First-principles data

crystal  case  functional  remark  solution energy (rutile GeO2 consumed, monoclinic ZrO2 formed) [eV per Ge]  change in E_vac(dopant side) − E_vac(far side) due to doping [eV]
unsupported (001) nanosheet comprising 6 cationic layers of antipolar Pbca-ZrO2  indexed on a 10.1 × 5.3 × 5.1 Å cell, bare, doped with 1 Ge for Zr per 53 Å² cell, dopants in the second cation layer  LDA on r2SCAN+rVV10 geometries  not checked against measurements  0.593  0.89